Simulation summary

Calculations on La3Ni4P4O2(001) surface [#139] (La-terminated, with 2 O beneath and, on the other side, P-terminated, with 2 Ni beneath) with r2SCAN yield an isotropic part of the mean tensile surface stress of -0.2 N/m.

Calculations on Ti3SiN4(100) surface [#221] (TiSiN2-terminated, with Ti2N2 beneath and, on the other side, Ti2N2-terminated, with TiSiN2 beneath) with r2SCAN yield an isotropic part of the mean tensile surface stress of 6.4 N/m.

Calculations on Ta3SiN4(310) surface [#221] (terminated by a half layer of Ta2N2, with TaSiN2 beneath) with r2SCAN yield an isotropic part of the mean tensile surface stress of 5.0 N/m.